Hf3MoSi2 in No. 65
functional: HSE
heat of formation: -0.49 eV/atom

V2Rh in No. 227
functional: HSE
calculated bandgap energy: 0.00 eV